DFT results

* a single Rh adatom at an A step (with a square microfacet), with Bi in every second site of its edge, of Rh(111): transition-state theory on RPBE with PBEsol's prefactor (remark: the same calculation in r2SCAN+rVV10 missed its lab check on barriers; the adatom is metastable, as it's lower once it enters or rearranges the surface; the added element's arrangement is assumed) terrace hopping rate per path at 25 °C 1.8e+10 s⁻¹, terrace hopping rate per path at 100 °C 4.5e+10 s⁻¹